Calculated properties

[HSE06+D3] CClAs in I4mm, tetragonal, at 1.5 GPa (remark: doubtful): harmonic mean of the directional hole effective masses = 0.998 m_e
[revTPSS] ordered ZnGa1.5Al0.5O4 in R-3m, rhombohedral: harmonic mean of the directional hole effective masses = 1.843 m_e
[vdW-DF] ScSeF in Pmmn, orthorhombic (remark: doubtful): harmonic mean of the directional hole effective masses = 0.473 m_e
[DFT-r2SCAN] Zn2Zr3O8 in C2/m, monoclinic: harmonic mean of the directional hole effective masses = 1.498 m_e
[DFT-r2SCAN] Ca4ZnSe5 in R-3m, rhombohedral: harmonic mean of the directional hole effective masses = 0.474 m_e
[rVV10] C4H6N4O3S2 in P-1, at 2 GPa (remark: doubtful: the cell isn't fully relaxed): harmonic mean of the directional hole effective masses = 4.671 m_e
[TASK] KLaIn2Cl6 in R3, rhombohedral: harmonic mean of the directional hole effective masses = 2.288 m_e
[TM] C3H9ClSi in P21/m (remark: doubtful): harmonic mean of the directional hole effective masses = 2.160 m_e